Computed values

CuCrS₂ [R3m, #160], neutral Cu_Cr, 28-atom cell, chemical potentials of the pure elements | DFT (PBEsol) | energy of formation: 1.34 eV
W₃S₄Se₂ [P3m1, #156], neutral V_S (site 1 of 4), 36-atom cell, chemical potentials of the pure elements | rev-vdW-DF2 | energy of formation: 3.63 eV